Simulation summary

LuNi$_2$B$_2$C [I4/mmm], (110) biaxial strain, ε = +0.5% by GGA-PBE => strain normal to the (110) plane -0.296 %
BaPbHf2O6 [P4/mmm], +0.75% biaxial strain in the (110) plane by GGA-PBEsol => strain normal to the (110) plane -0.545 %
ordered Ba$_{0.5}$Sr$_{0.5}$HfO$_3$ [P4/mmm], (110) biaxial strain, ε = -1.6% by GGA-PBEsol => strain normal to the (110) plane 1.097 %
PrNi$_2$B$_2$C [I4/mmm], (110) biaxial strain, ε = +1.2% by GGA-PBEsol => strain normal to the (110) plane -0.698 %
T2-phase NaNbO$_3$, (110) biaxial strain, ε = -1% by GGA-PBE => strain normal to the (110) plane 0.138 %
TiRh [P4/mmm], (110) biaxial strain, ε = -1% by GGA-PBE => strain normal to the (110) plane 1.284 %
MnFePtNi [P4mm], (110) biaxial strain, ε = -1.6% by GGA-PBEsol => strain normal to the (110) plane 1.776 %
ordered Fe$_2$Sb$_{0.5}$As$_{0.5}$ [P4mm], (110) biaxial strain, ε = -2.4% by GGA-PBEsol => strain normal to the (110) plane 3.014 %
YSc$_4$N$_5$ [I4/m], (110) biaxial strain, ε = -1% by GGA-PBEsol => strain normal to the (110) plane 0.518 %
anatase TiO2 [I41/amd], -1% biaxial strain in the (110) plane by GGA-PBEsol => strain normal to the (110) plane 1.094 %
ordered Mg$_{0.2}$Zn$_{0.8}$O [I$\bar{4}$m2], (110) biaxial strain, ε = +3% by GGA-PBEsol => strain normal to the (110) plane -4.791 %
LaCuOSe [P4/nmm], (110) biaxial strain, ε = -1.5% by GGA-PBEsol => strain normal to the (110) plane 1.261 %